Simulation summary

When F on C's site at the Si core of the Frank partial of vacancy type in SiC [P63mc] (4H polytype, Burgers vector 1/4[0001], line along ⟨11-20⟩, fault plane (0001), lowest core structure found, one defect per 12.3 Å of line) is calculated with dielectric-dependent r2SCAN hybrid on r2SCAN geometries (remark: the same calculation in r2SCAN missed its lab check in Si), the binding energy to the dislocation (positive if they attract, Fermi level at mid-gap, charge 0 at the core and +1 in the bulk) is 2.80 eV.